optB88-vdW//rev-vdW-DF2 gives the reaction CH2CH* → CH2* + CH* on Ni/Si-terminated NiSi(111) (remark: the same calculation in rev-vdW-DF2 missed its lab check; the barrier may be too low, as DFT didn't follow the whole path) an activation barrier from the adsorbed reactant of 1.93 eV.

HSE06 + Boltzmann transport with a constant relaxation time gives Pd2As in Cmc21 (r2SCAN structure, axes a < c < b) (remark: the same calculation in r2SCAN missed its lab check on Hall coefficients for a constant mean free path) an ordinary weak-field Hall coefficient at 295 K (negative if electron-like) (field along a) of -14.0 ×10⁻¹⁰ m³/C, an ordinary weak-field Hall coefficient at 295 K (negative if electron-like) (field along b) of 1.81 ×10⁻¹⁰ m³/C, an ordinary weak-field Hall coefficient at 295 K (negative if electron-like) (field along c) of 1.29 ×10⁻¹⁰ m³/C and an ordinary weak-field Hall coefficient at 295 K (negative if electron-like) (averaged over directions) of -3.63 ×10⁻¹⁰ m³/C.

r²SCAN+rVV10 gives the reaction SiH4(g) + Cl* → H* + SiH3Cl(g) (exchange with a surface group; the two bonds swap partners) at a surface Si atom on Cl-covered Si(001)-2×1, strained by +3.0% in its plane (2.51 nm² cell) (remark: not checked against measurements) an adsorption energy before reaction (negative if bound) of -0.12 eV, a reaction energy (from the separated reactants to the separated products) of 0.00 eV, a reaction energy (from the separated reactants to the adsorbed products, before desorption) of -0.09 eV and a desorption energy of the gaseous product of 0.09 eV.

LAK on r²SCAN geometries gives a Zn atom (bonded to 4 O; to 5 O without the defect; 3.92 Å from the defect) at an O vacancy (charge 0; the missing O was bonded to 2 In, 1 Ga and 1 Zn; nearest metals In at 1.9 Å, Zn at 2.0 Å, Ga at 2.0 Å, In at 2.1 Å and Zn at 3.3 Å) in amorphous InGaZnO$_{4}$ (remark: such values missed their lab check; a learned potential made the glass) a quadrupole coupling C_Q of ⁶⁷Zn of 43.4 MHz.

r²SCAN+rVV10 gives anatase TiO2 with 2 La for Ti and 2 Cl for O in 8 formula units (lowest arrangement found, stress-free, space group P-1, the ideal anatase cell's axes a ≤ b) (remark: this method missed its lab check; the anatase cell is probably only metastable; the anatase cell is partly reconstructed) a soft-mode frequency along a of 490 cm-1, a soft-mode frequency along b of 91 cm-1, a soft-mode frequency along c of 134 cm-1, a soft-mode share of the ionic permittivity along a of 0.15, a soft-mode share of the ionic permittivity along b of 0.11 and a soft-mode share of the ionic permittivity along c of 0.15.

rev-vdW-DF2 gives splitting of chemisorbed SiCl$_{2}$F$_{2}$ into adsorbed SiClF$_{2}$ and a chlorine adatom on Si-terminated C54-type TiSi$_{2}$(111) a Si-Cl distance in the transition state (breaking bond) of 2.26 Å, a magnitude of the transition state's imaginary frequency (rigid slab) of 47 cm-1, a net Bader charge on the adsorbate in the transition state of -0.41 e and a zero-point correction to the forward barrier of -0.03 eV.

optB88-vdW//rev-vdW-DF2 predicts that atomic Cl adsorbed on Al-terminated θ-CuAl2(001) precovered with 2.7 Al per nm² (supercell area of 1.46 nm²) (remark: the same calculation in rev-vdW-DF2 missed its lab check on clean surfaces) has an adsorption energy (negative if bound) of -4.21 eV and a change in adsorption energy from the clean surface (positive if weaker) of -0.27 eV.

RPBE on rescaled rev-vdW-DF2 geometries predicts that atomic N on the Al/Sc-terminated Al3Sc(111) surface (1.1 N atoms/nm², most stable site) (remark: the same calculation in rev-vdW-DF2 missed its lab check on pure metals) has an adsorption energy (N taken from gaseous NH3 minus 3/2 H2, negative if exothermic) of -0.02 eV.

B2GP-PLYP-D3(BJ)//ωB97X-D3(BJ) predicts that electron-attachment-induced CF$_{3}$ loss from gas-phase Sb(CF$_{3}$)$_{3}$ giving Sb(CF$_{3}$)$_{2}$⁻ (remark: not checked against measurements) has a thermochemical threshold energy at 0 K of -0.18 eV.

CCSD(T)//ωB97X-D3(BJ) predicts that gaseous AlH2(NEt2) (name: (diethylamido)dihydridoaluminium) (remark: not checked against measurements; the ion is at best metastable) has an adiabatic electron affinity of -0.03 eV and an anion vertical detachment energy of 0.58 eV.

rev-vdW-DF2//r²SCAN+rVV10 gives an inhibitor layer of 1,3-diisopropylimidazol-2-ylidene (bound by IiPr → C9H15N2* + ½ H2) on Mo (110), bare (surface cell area 1.54 nm²) (remark: r2SCAN+rVV10 missed its lab check on layers' densities and losses) a reaction energy per added molecule (from 0 to 0.7 per nm²) of -3.42 eV, a reaction energy per added molecule (from 0.7 to 1.3 per nm²) of -3.05 eV and a reaction energy per added molecule (from 1.3 to 2 per nm²) of -1.58 eV.

ωB97M-V/C-PCM//B3LYP-D4 gives the oxidation of the Si–Si bond in the silicon cluster model SiH(SiH$_{3}$)F-SiH$_{3}$ by HO$_{2}$⁻ in aqueous solution (explicit solvation by 3 extra waters, 1 molar etchant, oxidation in more than one elementary step) (remark: this method missed its lab check; no saddle was found, so a constrained structure stands in for it) a Gibbs energy of the first transition state relative to the separated reactants (Si-O forms, 25 °C) of 20.3 kJ/mol.